DFT results

Within SCAN, neutral antisite S on the Sn sublattice (SSn) in 2H-tin disulfide (#164) (supercell size: 27 atoms) is found to have a calculated widest band gap in the vicinity of the Fermi level of 1.739 eV and a calculated gap between the highest occupied and lowest unoccupied levels of 1.739 eV. Experimentally, undoped SnS2 (berndtite, P-3m1) has a band gap of 2.1 eV.